DFT results

According to TASK, the Si vacancy near the interface of a SiO2 layer on 4H-SiC(11-20) (site bonded to 3 C + 1 O, 4H-SiC region, 0.7 Å from interface 1) (remark: one site in one model; a metastable level in HSE06; the defect moves or rebonds away from this site; includes a wider rearrangement of the stack; its rebonding leaves an atom further out short of a bond; the same calculation in HSE06 missed its lab check) has an E(0/-1) − EV in terms of the 4H-SiC valence band edge of 2.93 eV and an E(-1/-2) − EV in terms of the 4H-SiC valence band edge of 2.07 eV.
According to r2SCAN with semicore states, a Ga atom (bonded to 5 O at 1.90 to 2.00 Å) in amorphous InGaZnO_x (In/Ga/Zn molar ratio 2/1/3) (quenched sample no. 3, free of defects) (remark: such values missed their lab check; a learned potential made the glass) has a nuclear quadrupole coupling constant C_Q of ⁷¹Ga of 23.3 MHz.